Computed values

- WHCl5 + H2 → WH2Cl4 + HCl (gas-phase protonolysis): PW6B95-D3(BJ)//ωB97X-D3(BJ) (remark: the same calculation in ωB97M-V missed its lab check on transition metals' reaction enthalpies) Δ_rH(298 K) 28.1 kJ mol⁻¹
- gas-phase reaction of cobalt acetylacetonate, Co(acac)2, with OH to form Co(CH3C(O)CHC(CH2)O)(acac) and H2O, acac: acetylacetonate: ωB97M-V//ωB97X-D3(BJ) (remark: this method missed its lab check on transition metals' reaction enthalpies) Δ_rH(298 K) -95.6 kJ mol⁻¹, Gibbs free energy of reaction at 100 °C and 1 bar -99.2 kJ mol⁻¹, Gibbs free energy of reaction at 200 °C and 1 bar -100.5 kJ mol⁻¹, Gibbs free energy of reaction at 300 °C and 1 bar -101.9 kJ mol⁻¹, Gibbs free energy of reaction at 400 °C and 1 bar -103.3 kJ mol⁻¹
- TaH(CH3O)4 + BH3 → TaH2(CH3O)3 + BH2OCH3 (gas-phase ligand exchange): ωB97M-V//ωB97X-D3(BJ) (remark: not checked against measurements) Δ_rH(298 K) -7.6 kJ mol⁻¹, Gibbs free energy of reaction at 100 °C and 1 bar -17.8 kJ mol⁻¹, Gibbs free energy of reaction at 200 °C and 1 bar -20.9 kJ mol⁻¹, Gibbs free energy of reaction at 300 °C and 1 bar -24.1 kJ mol⁻¹, Gibbs free energy of reaction at 400 °C and 1 bar -27.2 kJ mol⁻¹
- the gas-phase ligand exchange WHF5 + AlH3 → WH2F4 + AlH2F: PW6B95-D3(BJ)//ωB97X-D3(BJ) (remark: not checked against measurements) Δ_rH(298 K) -99.1 kJ mol⁻¹
- W(CH3)6 + AlH3 → WH(CH3)5 + AlH2(CH3) (gas-phase ligand exchange): CCSD(T)//ωB97X-D3(BJ) (remark: not checked against measurements) Δ_rH(298 K) -43.4 kJ mol⁻¹
- the gas-phase protolysis Ti(OH)3Br + H2O → Ti(OH)4 + HBr: PBE0-D3(BJ)//ωB97X-D3(BJ) (remark: the same calculation in ωB97M-V missed its lab check on transition metals' reaction enthalpies) Δ_rH(298 K) 36.6 kJ mol⁻¹
- gas-phase addition step Nb((CH3)3CN)(N(CH3)2)3 + BH3 → NbH(BH2NC(CH3)3)(N(CH3)2)3: PW6B95-D3(BJ)//ωB97X-D3(BJ) (remark: not checked against measurements; a species has a lower, rearranged form) Δ_rH(298 K) -120.3 kJ mol⁻¹
- the gas-phase ligand exchange Hf(N(CH3)2)4 + SiH2I2 → Hf(N(CH3)2)3I + SiH2IN(CH3)2: PW6B95-D3(BJ)//ωB97X-D3(BJ) (remark: not checked against measurements) Δ_rH(298 K) -107.2 kJ mol⁻¹
- gas-phase insertion reaction of SiHCl with Pt(CH3)2(CO)2 giving Pt(SiHClCH3)(CH3)(CO)2: PBE0-D3(BJ)//ωB97X-D3(BJ) (remark: the same calculation in ωB97M-V missed its lab check on transition metals' reaction enthalpies) Δ_rH(298 K) -300.9 kJ mol⁻¹
- ScCl3 + CH3CH2OH → Sc(CH3CH2O)Cl2 + HCl (gas-phase protonolysis): PBE0-D3(BJ)//ωB97X-D3(BJ) (remark: the same calculation in ωB97M-V missed its lab check on transition metals' reaction enthalpies) Δ_rH(298 K) 11.7 kJ mol⁻¹
- HfHCl3 + SiH4 → HfH2Cl2 + SiH3Cl (gas-phase ligand exchange): PW6B95-D3(BJ)//ωB97X-D3(BJ) (remark: not checked against measurements) Δ_rH(298 K) 126.2 kJ mol⁻¹
- the gas-phase protolysis TaI5 + CH3SH → Ta(CH3S)I4 + HI: r²SCAN-D4//ωB97X-D3(BJ) (remark: the same calculation in ωB97M-V missed its lab check on transition metals' reaction enthalpies) Δ_rH(298 K) 3.9 kJ mol⁻¹
- the gas-phase silylation HfI4 + SiHCl3 → Hf(SiCl3)I3 + HI: PW6B95-D3(BJ)//ωB97X-D3(BJ) (remark: not checked against measurements; an atom bridges the metal and another atom in the product) Δ_rH(298 K) 169.1 kJ mol⁻¹
- gas-phase oxidative addition Ru(cod)(CO)2 + H2O → RuH(cod)(OH)(CO)2, cod: 1,5-cyclooctadiene: r²SCAN-D4//ωB97X-D3(BJ) (remark: the same calculation in ωB97M-V missed its lab check on transition metals' reaction enthalpies) Δ_rH(298 K) -26.4 kJ mol⁻¹
- gas-phase protolysis Rh(C2H4)2(acac) + N2H4 → Rh(NH2NH)(C2H4)2 + Hacac, Hacac: acetylacetone (enol), acac: acetylacetonate: r²SCAN-D4//ωB97X-D3(BJ) (remark: the same calculation in ωB97M-V missed its lab check on transition metals' reaction enthalpies) Δ_rH(298 K) 80.9 kJ mol⁻¹
- gas-phase ligand exchange In(CH3)3 + Si(CH3)3(N(CH3)2) → In(N(CH3)2)(CH3)2 + Si(CH3)4: PW6B95-D3(BJ)//ωB97X-D3(BJ) (remark: not checked against measurements) Δ_rH(298 K) 10.6 kJ mol⁻¹